Calculated properties

We ran r2SCAN on Ca6Ge2ON in Fm-3m (remark: metallic, and in good metals electrons carry most of the heat) and found that its bulk over shear modulus is 1.43, its longitudinal sound speed is 6.12 km/s, its transverse sound speed is 3.68 km/s, its mean sound speed is 4.07 km/s, its Debye temperature is 437 K and its minimum lattice thermal conductivity is 0.97 W/(m K).
We ran r2SCAN on GaRhZr in P-62m and found that its mean interband ε2 from 800 to 2500 nm is 28.
When AuRu2Sc3 in P4/mmm is calculated with r2SCAN, the formation energy is -0.75 eV/atom.
When AlYO2S in P4mm is calculated with r2SCAN, the bulk modulus is 129 GPa.
We ran r2SCAN on Cu3MgSr2As4 in P-4m2 and found that its reflectance (450 nm) is 37 %, its reflectance (550 nm) is 34 %, its reflectance (633 nm) is 29 % and its reflectance (650 nm) is 29 %.
We ran r2SCAN+U on V5O12 in P1 and found that its other spins edge below the valence band top is 1.42 eV and its other spins edge above the conduction band bottom is 0.10 eV.
We ran r2SCAN on Ir6CrNb in P-6m2 and found that its plasma frequency is 4.38 eV, its rms Fermi velocity is 4.27 ×10⁵ m/s, its resistivity times mean free path is 11.8 ×10⁻¹⁶ Ω m², its lowest plasma frequency is 3.88 eV, its highest plasma frequency is 4.61 eV and its resistivity times mean free path along best axis is 10.8 ×10⁻¹⁶ Ω m².
We ran r2SCAN on CuZnF6 in P-31c and found that its quadrupole coupling size (Zn) is 5.33 MHz, its highest NQR line (Zn) is 1.60 MHz, its field gradient Vzz (F) is 22.7 ×10²¹ V/m² and its field gradient's asymmetry (F) is 0.25.